Simulation summary

Formula; Symmetry; Case; Functional; Remark; Energy of the lowest-lying plasmon mode for the most conducting or the mean polarization [eV]
Y2RuH2; I4/mmm; wavelength: 633, thickness: 10; PBE, for the best-conducting or the mean polarisation; -; 10.36
LiMg4Au5Ge5; I-4; -; r2SCAN, for the best-conducting or the mean polarisation; -; 2.54
SrPd2Be2; I4/mmm; wavelength: 633, thickness: 10; PBEsol, for the best-conducting or the mean polarisation; -; 6.70
ZrPtP; P-6m2; -; r2SCAN, for the best-conducting or the mean polarisation; above a zero of ε1 at 1.11 eV that is too damped to count; 6.77
MgInN; P-3m1; -; r2SCAN+rVV10, for the best-conducting or the mean polarisation; -; 8.91
BaAl3Ge; I4mm; -; r2SCAN, for the best-conducting or the mean polarisation; -; 12.44
BaCd2Pb2; I4/mmm; wavelength: 532, thickness: 10; PBEsol, for the best-conducting or the mean polarisation; -; 9.15
YCoGa5; P4/mmm; -; r2SCAN, for the best-conducting or the mean polarisation; above a zero of ε1 at 1.43 eV that is too damped to count; 14.85
Ta4N5; I4/m; -; r2SCAN, for the best-conducting or the mean polarisation; -; 17.84
Mg2Ga; P-62m; -; r2SCAN, for the best-conducting or the mean polarisation; -; 12.77
ordered ZrSb0.5P0.5; P63/mmc; -; r2SCAN, for the best-conducting or the mean polarisation; -; 18.01
HfMo2; P63/mmc; -; r2SCAN, for the best-conducting or the mean polarisation; -; 22.55